DFT results

O6 Pb2 Sn1 Zr1 (space group Pm), +0.75% biaxial strain in the (001) plane / HSE06@PBE / computed E_g^dir: 3.713 eV
bromoform (CHBr3) (space group P6_3), at 4.5 GPa / HSE06+D3 (remark: without LO-TO splitting) / highest-frequency Γ mode without LO–TO splitting: 3182 1/cm
Ge1 Si3 Ta3 Zr1 (space group Pm) / DFT-HSE06 (remark: doubtful: it includes the strain energy of another functional's geometry) / ΔH_f: -0.51 eV/atom
Ag1 Cu1 O3 P1 (space group Pc) / BEEF-vdW / computed E_gap: 0.89 eV
Ta3 Ti2 W3 (space group Immm) / MACE-MPA-0 (machine-learned potential) / lowest zone-centre optic mode frequency (negative when imaginary): 72.23 1/cm
C1 P1 V3 (space group Cmcm), -1% biaxial strain in the (001) plane / DFT-PBEsol / atomic volume: 10.9 Å3/atom
Ag1 Cu4 Sc1 (space group F-43m) / PET-OMat-S (machine-learned potential) (remark: without LO-TO splitting) / highest-frequency Γ mode without LO–TO splitting: 308 1/cm
MgTi3Fe4 (space group R-3m) / EAM (force field) / lowest zone-centre optic mode frequency (negative when imaginary): 124.1 1/cm